DFT results

| compound | symmetry | system | theory | remark | result |
|---|---|---|---|---|---|
| beta-Si₃N₄ | P6₃/m | tantalum interstitial (Taᵢ), charge 0, spin 1/2, about S6 symmetry, nucleus: N with 3 Si at 1.72 to 1.74 Å, 3.34 Å from the atom with the most spin, mean of 6 alike | DFT-HSE06 | - | principal ¹⁴N hyperfine value (smallest in size) 2.13 MHz; principal ¹⁴N hyperfine value (middle in size) 2.18 MHz; principal ¹⁴N hyperfine value (largest in size) 3.86 MHz; core-polarization part of the isotropic ¹⁴N hyperfine coupling -0.38 MHz |
| fluorine interstitial (F_i) in a-In-Ga-Zn-O with In:Ga:Zn = 1:4:1 | - | site occupied as fluoride at defect charge -1, F bound 1.96 Å from Ga and 2.11 Å from Zn, electron chemical potential at the CBM, ½F₂ reference state | HISS | a learned potential made the glass; not checked against measurements; one site in one model | formation energy (charge -1) -3.69 eV |
| the aqueous oxidation of the Ge-Si bond of GeH2(SiH3)-SiH3 (a cluster model of SiGe) by HO2⁻ | - | 1 further explicit water, etchant at 1 mol/L, an alternative to the lowest path found, multistep oxidation | LC-ωPBE-D3(BJ)/SMD//B3LYP-D4 | this method missed its lab check; rough, as a constrained structure stands in for a saddle; with so few waters the separated reactants lie too high, so the etchant seems too reactive; ωB97M-V's barriers for Ge and SiGe are far above those from measured etch rates | Gibbs energy barrier at 25 °C (largest rise from the reactants or any minimum reached first) 74.5 kJ/mol |
| rearranged form of amorphous SiO2 with F | - | one impact of a neutral 15 eV Ar atom, incident along the normal, aimed at a point 0.1 Å from the middle of the widest gap between the top atoms, on a line that passes 1.84 Å from F 0.5 Å below the top and 1.56 Å from O 1.2 Å below the top, slab at 0 K, at the moment of the greatest force on the projectile | r2SCAN molecular dynamics | the total energy wasn't well conserved; one trajectory, not a mean; a learned potential made the glass | kinetic energy of the projectile 3.26 eV |
| diamond cubic Si | Fd3̄m | vacancy–hydrogen defect pair (V_Si–Hᵢ), net magnetization 0 μB (q = +1), 1 μB (q = 0) | DFT-r2SCAN | such values missed their lab check | relaxation energy (charge +1, from the geometry of charge 0) 0.12 eV; Huang Rhys factor (charge +1, from the geometry of charge 0) 9.8; effective phonon energy (charge +1, along the +1/0 configuration coordinate) 12 meV; relaxation energy (charge 0, from the geometry of charge +1) 0.13 eV; Huang Rhys factor (charge 0, from the geometry of charge +1) 11; effective phonon energy (charge 0, along the +1/0 configuration coordinate) 12 meV |
| reaction Ru(Me-amd)* → Ru(CH3NC(CH3)NCH2)* + H* on Ru/Si-terminated CsCl-type RuSi(110) | - | Me-amd: N,N'-dimethylacetamidinate | optB88-vdW//rev-vdW-DF2 | this method puts whole depositions too far uphill | reaction energy (each species adsorbed separately) 0.12 eV |
| gas-phase reaction AlF3 → AlF2 + F | - | - | a collision-limit estimate on ωB97M-V//PBE0-D3(BJ) with Lindemann falloff | not checked against measurements | log10 of an upper bound on the rate constant in s⁻¹ (300 °C, in 100 Pa of N2) -44.4 |
| aqueous oxidation of the Si-H bond of Si(SiH3)3-H (a cluster model of silicon) by H2O2 with H3O⁺ | - | one-step oxidation mechanism, with 3 additional explicit waters, etchant as a preformed complex at 1 M | ωB97M-V/SMD//B3LYP-D4 | this method missed its lab check; probably too high, as this functional overestimates saddles with a long O-O bond | Gibbs energy barrier at 25 °C (largest rise from the reactants or any minimum reached first) 141.4 kJ/mol; log10 of the Eyring rate per bond in s⁻¹ (25 °C, 1 mol/L of preassociated etchant) -12.0 |
| Ti(CH₃)F₃(a) + H(a) → TiF₃(a) + CH₄(a) on Al₃Ti(110) (Al-terminated) | - | - | harmonic transition-state theory on r2SCAN+rVV10//rev-vdW-DF2 | the same calculation in rev-vdW-DF2 missed its lab check on barriers | log10 of the forward rate constant in s⁻¹ (200 °C, per site at unit coverages) 3.6; log10 of the forward rate constant in s⁻¹ (300 °C, per site at unit coverages) 5.4; log10 of the forward rate constant in s⁻¹ (400 °C, per site at unit coverages) 6.6 |
| free-standing HfO₂ slab (parent phase: tetragonal P42/nmc, orientation: (101), cation layers: 6) | - | 2 adsorbed H₂O per face per 45 Å² surface unit cell, indices based on a 3.6 × 3.6 × 5.2 Å unit cell | r2SCAN+rVV10 | not checked against measurements; sensitive to the arrangement of H | spacing between cation layers 1 and 2 (counted from the face with the higher vacuum level) 2.959 Å; spacing between cation layers 2 and 3 (counted from the face with the higher vacuum level) 2.945 Å; spacing between cation layers 3 and 4 (counted from the face with the higher vacuum level) 2.940 Å; spacing between cation layers 4 and 5 (counted from the face with the higher vacuum level) 2.942 Å; spacing between cation layers 5 and 6 (counted from the face with the higher vacuum level) 2.956 Å |
| amorphous InGaZnO₄ generated with a cooling rate of 270 K/ps | - | O atom (bonded to 2 In and 1 Ga; 3.09 Å from the defect) at an O vacancy holding two H (charge +2; as one H on metal and a hydroxyl; the missing O was bonded to 2 In, 1 Ga and 1 Zn; nearest metals Ga at 1.7 Å, Zn at 2.2 Å, In at 2.3 Å, In at 2.3 Å and In at 3.7 Å) | HSE06 on r2SCAN geometries | such values missed their lab check; a learned potential made the glass | quadrupole coupling C_Q of ¹⁷O 4.51 MHz |
| bare Ir(111) | - | C atom (bonded to 3 H and C; C-C 1.53 Å) of intact adsorbed AlEt3, coverage 0.98 per nm² | RPBE ΔSCF on r2SCAN+rVV10 geometries | its lab check passed, but had no case like this; partly dissociated, with a bond stretched by over 18% | core-level C 1s binding energy (from the Fermi level, calibrated to one measured line) 284.13 eV |